Computed values

DFT (LDA) gives OsGe (P2_13) a lowest optical phonon frequency at Γ (imaginary shown as negative) of 95.20 1/cm.
revPBE predicts that NaLaZr2O6 (Amm2) (remark: doubtful) has an electron effective mass m* of 0.82 m_0.
DFT-PBEsol gives CrMoCN (P3m1) (-2% biaxial strain in the (0001) plane) an atomic volume of 11 A^3/atom.
Experimentally, unstrained Sn3N4 (γ, spinel, Fd-3m) has a density of 7.42 g/cm³. DFT-PBEsol gives β-tin nitride (uniaxial strain ε = -3% along [0001]) a cell parameter a of 8.904 angstrom, a lattice constant c of 3.332 angstrom, a density ρ of 5.983 g/cm^3, an average distance from each atom to its closest neighbor of 2.020 angstrom, a d_min(N–first shell) of 2.019 angstrom and a longest N bond length in the first coordination shell of 2.059 angstrom.
Experiment gives unstrained ZnGa2Te4 (defect chalcopyrite, I-4) a band gap of 1.35 eV (298 K). DFT (LDA) gives ZnGa2Te4 (zinc gallium telluride) (I-4) (in the CdGa2Te4 lattice) a calculated minimum vertical band gap of 0.679 eV.
DFT-PBEsol gives SnSiGe2 (I-42d) an electron effective mass m* of 0.12 m_0.
DFT-PBE gives SnGeS4 (Cmmm) (remark: without LO-TO splitting) a highest optical phonon frequency at Γ of 344 1/cm.
PET-MAD-S 1.6 (machine-learned potential) predicts that Cu6TaNbTe8 (P-42m) has a lowest optical phonon frequency at Γ (imaginary shown as negative) of 32.51 1/cm.
DFT-r2SCAN predicts that a 2D sheet of Ga2SeS (remark: doubtful) has a conduction band minimum below the vacuum level of 3.7 eV.
MACE-MPA-0 (machine-learned potential) gives Hf3Mo3CN5 (P3m1) a lowest optical phonon frequency at Γ (imaginary shown as negative) of -101.6 1/cm.
LDA+U predicts that W2TiVO8 (Immm) ((001) in-plane biaxial strain of -2.4%) (remark: not the ground state) has a density of states within about 0.4 eV of the Fermi energy of 0.256 states/eV per atom, a spin polarization near E_F of -0.94 % and a maximum atom-resolved spin moment of 1.841 Bohr magnetons.
DFT-PBE predicts that Fe3GaBi (R-3m) (+1.6% biaxial strain in the (0001) plane, other dimensions held) has a calculated E_gap of 0.0 eV.
DFT-PBEsol gives a 2D sheet of CrPSe4 (+6% in-plane biaxial strain) an average distance from each atom to its closest neighbor of 2.289 angstrom, a thickness t measured between outermost atomic centres of 3.558 angstrom, a d_min(P–first shell) of 2.206 angstrom and a longest P bond length in the first coordination shell of 2.332 angstrom.
MACE-MPA-0 (machine-learned potential) predicts that D022 vanadium trialuminide has an atomic volume of 14 A^3/atom.
DFT-PBEsol predicts that KLiAu2 (P4/mmm) (at 2 GPa) has a calculated E_gap of 0.0 eV.
DFT-PBE predicts that ScTaNb2Mn2 (Imm2) (at 5 GPa) has a density of states within about 0.2 eV of the Fermi energy of 0.705 states/eV per atom.
rVV10 gives Al3B4N7 (Cm) a directionally averaged hole effective mass (harmonic mean) of 1.368 m_0.
rSCAN gives InGa (Pm-3m) (remark: doubtful: it includes the strain energy of another functional's geometry) a ΔE_f of 0.1 eV atom⁻¹.
PET-OMat-S (machine-learned potential) predicts that FeMn3PtNi3 (P-4m2) has a bulk modulus of 108 GPa.
DFT (LDA) gives AgCu5Sn2 (Pm) (uniaxial strain ε = -1.5% along [100]) a density of states within about 0.2 eV of the Fermi energy of 0.255 states/eV per atom, a strain energy per atom of 0.558 meV atom⁻¹ and a uniaxial tensile stress (negative in compression) of -0.870 GPa.
DFT-PBEsol gives Pb2InTaO6 (lead indium tantalate) (I4/m) a ΔE_f of -1.9 eV atom⁻¹.
PET-MAD-S 1.6 (machine-learned potential) gives Zn4S3Te (P3m1) an elastic stiffness coefficient c44 of 26.50 GPa, a Poisson's ratio (Hill) of 0.297, a v_L (polycrystal) of 4.802 km s⁻¹, a transverse elastic wave velocity in the polycrystal of 2.580 km s⁻¹ and a θ_D from the mean sound velocity of 307.4 K.
DFT-r2SCAN gives YSc2InN4 (I-4m2) (remark: doubtful) a ⟨ε_∞⟩ of 8.916 and a direction-averaged n(0) of 2.986.
PET-OMat-S (machine-learned potential) gives TaVC2 (P3m1) a Voigt–Reuss–Hill shear modulus of 59.17 GPa, a polycrystalline Young's modulus (Hill) of 161.4 GPa, an elastic stiffness coefficient c11 of 293.4 GPa, an elastic stiffness coefficient c12 of 206.1 GPa, an elastic stiffness coefficient c13 of 138.5 GPa and an elastic stiffness coefficient c33 of 249.1 GPa.
DFT-r2SCAN gives PbCdSSe (P3m1) (+0.5% uniaxial strain along [11-20]) an average transverse strain of -0.171 %.
DFT-PBEsol gives Ga5AlAs6 (P3m1) a density ρ of 5.022 g/cm^3, an average distance from each atom to its closest neighbor of 2.450 angstrom, a cell parameter a of 3.994 angstrom, a lattice constant c of 19.74 angstrom and an average distance from the As site to its 4 nearest neighbors of 2.453 angstrom.
Tersoff (force field) gives GeSi3 (R3m) ((0001) biaxial strain, ε_∥ = +3%, ε_⊥ = 0) a lowest optical phonon frequency at Γ (imaginary shown as negative) of 139.7 1/cm.
DFT-r2SCAN predicts that SrCaRu2O6 (P4/mmm) (remark: doubtful) has a density of states within about 0.2 eV of the Fermi energy of 0.219 states/eV per atom and a maximum atom-resolved spin moment of 1.109 Bohr magnetons.
r²SCAN+rVV10 gives antiperovskite Ca3SnO (Pm-3m) ([001]–[110] shear strain: +2.25%) a strain energy per atom of 1.949 meV atom⁻¹ and a σ_shear of 1.246 GPa.
DFT (LDA) gives Fe3Co4Ni2Ge3 (P-3m1) a calculated E_gap of 0.0 eV.
PBE+D3(BJ) predicts that VSeTe (P-3m1) has an atomic volume of 22 A^3/atom.
DFT-PBE predicts that CoPd3B2 (Fmm2) (on the lattice of CoNi3B2) has a density of states within about 0.2 eV of the Fermi energy of 0.542 states/eV per atom, a spin polarization near E_F of -10.76 % and a maximum atom-resolved spin moment of 0.256 Bohr magnetons.